{"compound": "In6Ir4Ba", "space_group": "I-42m, no. 121", "method": "r2SCAN", "field gradient Vzz (Ba) [×10²¹ V/m²]": 14.3, "field gradient's asymmetry (Ba)": 0.00, "quadrupole coupling size (Ba) [MHz]": 81.7, "highest NQR line (Ba) [MHz]": 40.9}
{"compound": "TiIr2Pt", "space_group": "P4/mmm", "method": "r2SCAN", "field gradient Vzz (Ti) [×10²¹ V/m²]": -0.85, "field gradient's asymmetry (Ti)": 0.00, "quadrupole coupling size (Ti) [MHz]": 5.06, "highest NQR line (Ti) [MHz]": 1.08}
{"compound": "ThSrF6", "space_group": "Fm-3m, no. 225", "method": "r2SCAN", "field gradient Vzz (Sr) [×10²¹ V/m²]": 0.00, "field gradient Vzz (Th) [×10²¹ V/m²]": 0.00, "field gradient Vzz (F) [×10²¹ V/m²]": 2.11, "field gradient's asymmetry (F)": 0.00}
{"compound": "Pd5Hf4Ca", "space_group": "P4/mmm, no. 123", "method": "r2SCAN", "field gradient Vzz (Ca) [×10²¹ V/m²]": -2.96, "field gradient's asymmetry (Ca)": 0.00, "quadrupole coupling size (Ca) [MHz]": 2.92, "highest NQR line (Ca) [MHz]": 0.626}
{"compound": "NiHf2Ge", "space_group": "P21/m, no. 11", "method": "r2SCAN", "field gradient Vzz (Ni) [×10²¹ V/m²]": -2.05, "field gradient's asymmetry (Ni)": 0.45, "quadrupole coupling size (Ni) [MHz]": 8.05, "highest NQR line (Ni) [MHz]": 4.16, "field gradient Vzz (Ge) [×10²¹ V/m²]": -1.92, "field gradient's asymmetry (Ge)": 0.23}
{"compound": "MnNa2Te2", "space_group": "Ibam, no. 72", "method": "r²SCAN+rVV10", "field gradient Vzz (Na) [×10²¹ V/m²]": -0.32, "field gradient's asymmetry (Na)": 0.12, "quadrupole coupling size (Na) [MHz]": 0.815, "highest NQR line (Na) [MHz]": 0.408, "field gradient Vzz (Mn) [×10²¹ V/m²]": 0.77, "field gradient's asymmetry (Mn)": 0.58}
{"compound": "Na2TeCl5", "space_group": "Cmcm, no. 63", "method": "r²SCAN+rVV10", "field gradient Vzz (Na) [×10²¹ V/m²]": -0.52, "field gradient's asymmetry (Na)": 0.08, "quadrupole coupling size (Na) [MHz]": 1.30, "highest NQR line (Na) [MHz]": 0.649, "field gradient Vzz (Te) [×10²¹ V/m²]": -92.3, "field gradient's asymmetry (Te)": 0.04}
{"compound": "ordered Ag3In0.8Ga0.2", "space_group": "P4/mmm, no. 123", "method": "r2SCAN", "field gradient Vzz (Ga) [×10²¹ V/m²]": 0.72, "field gradient's asymmetry (Ga)": 0.00, "quadrupole coupling size (Ga) [MHz]": 2.99, "highest NQR line (Ga) [MHz]": 1.50}
{"compound": "C8H7N3OS", "space_group": "P21/c, no. 14", "method": "r²SCAN+rVV10", "field gradient Vzz (O) [×10²¹ V/m²]": -13.4, "field gradient's asymmetry (O)": 0.36, "quadrupole coupling size (O) [MHz]": 8.29, "highest NQR line (O) [MHz]": 2.43, "field gradient Vzz (S) [×10²¹ V/m²]": 20.7, "field gradient's asymmetry (S)": 0.97}
{"compound": "Ga2WTi2", "space_group": "P4/mbm, no. 127", "method": "r2SCAN", "field gradient Vzz (Ti) [×10²¹ V/m²]": 1.18, "field gradient's asymmetry (Ti)": 0.66, "quadrupole coupling size (Ti) [MHz]": 7.04, "highest NQR line (Ti) [MHz]": 1.44, "field gradient Vzz (W) [×10²¹ V/m²]": 11.6, "field gradient's asymmetry (W)": 0.00}
{"compound": "GaIn6Mg2", "space_group": "C2/m, no. 12", "method": "r2SCAN", "field gradient Vzz (Mg) [×10²¹ V/m²]": -0.15, "field gradient's asymmetry (Mg)": 0.07, "quadrupole coupling size (Mg) [MHz]": 0.736, "highest NQR line (Mg) [MHz]": 0.220, "field gradient Vzz (Ga) [×10²¹ V/m²]": 3.47, "field gradient's asymmetry (Ga)": 0.21}
{"compound": "PdP3", "space_group": "Im-3", "method": "r2SCAN", "field gradient Vzz (P) [×10²¹ V/m²]": 4.43, "field gradient's asymmetry (P)": 0.54}
{"compound": "MgFeTiO4", "space_group": "P41", "method": "r²SCAN+U", "field gradient Vzz (Ti) [×10²¹ V/m²]": 1.31, "field gradient's asymmetry (Ti)": 0.60, "quadrupole coupling size (Ti) [MHz]": 7.80, "highest NQR line (Ti) [MHz]": 1.61}
{"compound": "Ag2MnSiSe4", "space_group": "I-42m", "method": "r²SCAN+rVV10", "field gradient Vzz (Ag) [×10²¹ V/m²]": -4.97, "field gradient's asymmetry (Ag)": 0.01, "field gradient Vzz (Mn) [×10²¹ V/m²]": 4.29, "field gradient's asymmetry (Mn)": 0.00, "quadrupole coupling size (Mn) [MHz]": 34.2, "highest NQR line (Mn) [MHz]": 10.3}
{"compound": "BiErTl2S4", "space_group": "P2/m, no. 10", "method": "r²SCAN+rVV10", "field gradient Vzz (Bi) [×10²¹ V/m²]": 3.87, "field gradient's asymmetry (Bi)": 0.07, "quadrupole coupling size (Bi) [MHz]": 39.5, "highest NQR line (Bi) [MHz]": 6.58}
{"compound": "CrVP", "space_group": "P-62m, no. 189", "method": "r2SCAN", "field gradient Vzz (V) [×10²¹ V/m²]": 2.79, "field gradient's asymmetry (V)": 0.78, "quadrupole coupling size (V) [MHz]": 3.50, "highest NQR line (V) [MHz]": 0.702, "field gradient Vzz (Cr) [×10²¹ V/m²]": 2.87, "field gradient's asymmetry (Cr)": 0.18}
{"compound": "TlKSe", "space_group": "P21/m, no. 11", "method": "r²SCAN+rVV10", "field gradient Vzz (Se) [×10²¹ V/m²]": -6.08, "field gradient's asymmetry (Se)": 0.58}
{"compound": "Ga2Ni2La3", "space_group": "Pbcm, no. 57", "method": "r2SCAN", "field gradient Vzz (Ni) [×10²¹ V/m²]": 8.21, "field gradient's asymmetry (Ni)": 0.11, "quadrupole coupling size (Ni) [MHz]": 32.2, "highest NQR line (Ni) [MHz]": 16.1}
{"compound": "SnIn3Pt2Ba2", "space_group": "Cm, no. 8", "method": "r2SCAN", "field gradient Vzz (Sn) [×10²¹ V/m²]": 9.21, "field gradient's asymmetry (Sn)": 0.32}
{"compound": "Sr3MgIn2", "space_group": "Cmmm", "method": "r2SCAN", "field gradient Vzz (Mg) [×10²¹ V/m²]": -0.31, "field gradient's asymmetry (Mg)": 0.22, "quadrupole coupling size (Mg) [MHz]": 1.50, "highest NQR line (Mg) [MHz]": 0.447, "field gradient Vzz (In) [×10²¹ V/m²]": 2.97, "field gradient's asymmetry (In)": 0.46}
{"compound": "TlKSiTe2Se", "space_group": "C2/m, no. 12", "method": "r²SCAN+rVV10", "field gradient Vzz (K) [×10²¹ V/m²]": 1.24, "field gradient's asymmetry (K)": 0.21, "quadrupole coupling size (K) [MHz]": 1.81, "highest NQR line (K) [MHz]": 0.910, "field gradient Vzz (Tl) [×10²¹ V/m²]": 17.9, "field gradient's asymmetry (Tl)": 0.99}
{"compound": "IrRuKO6", "space_group": "P312, no. 149", "method": "r2SCAN", "field gradient Vzz (K) [×10²¹ V/m²]": -1.43, "field gradient's asymmetry (K)": 0.00, "quadrupole coupling size (K) [MHz]": 2.09, "highest NQR line (K) [MHz]": 1.04, "field gradient Vzz (Ru) [×10²¹ V/m²]": 6.81, "field gradient's asymmetry (Ru)": 0.00}
{"compound": "VMoO5", "space_group": "P4/n", "method": "r²SCAN+U+rVV10", "field gradient Vzz (V) [×10²¹ V/m²]": 6.85, "field gradient's asymmetry (V)": 0.00, "quadrupole coupling size (V) [MHz]": 8.61, "highest NQR line (V) [MHz]": 1.85, "field gradient Vzz (Mo) [×10²¹ V/m²]": 3.63, "field gradient's asymmetry (Mo)": 0.00}
{"compound": "Ni5Zn", "space_group": "C2/m", "method": "r2SCAN", "field gradient Vzz (Zn) [×10²¹ V/m²]": 2.26, "field gradient's asymmetry (Zn)": 0.39, "quadrupole coupling size (Zn) [MHz]": 6.67, "highest NQR line (Zn) [MHz]": 1.95}